First-principles data

hybrid DFT (HSE06) run on Ga4Sn3O12 in C2/m finished: computed direct band gap = 3.62 eV, computed fundamental gap including spin–orbit effects = 3.62 eV, calculated density = 6.16 g cm⁻³, E_hull (compound itself excluded from the hull) = 9 meV/atom